Task: estimate the r2SCAN result for Gd3YO6 (R-3).
Answer: ρ_calc 7.00 g/cm^3, energy above the convex hull of competing phases 15 meV per atom and cohesive energy 7.07 eV/atom

Q: What does r²SCAN+rVV10 give for TiAsTe (No. 71)?
A: The ρ_calc is 6.92 g/cm^3, the energy above the convex hull of competing phases is -14 meV per atom, the cohesive energy is 4.29 eV/atom and the electronic DOS g(E_F) is 0.11 per eV per atom.